DFT results

Crystal	Symmetry	Theory	Remark	Alloy formation enthalpy from the Pm-3m parent compounds FrCdCl3 and FrCdI3 [meV/atom]
CdFrI2Cl	P4/mmm, No. 123	LDA+SOC	doubtful: the cell and its end members may not have kept one structure	23.08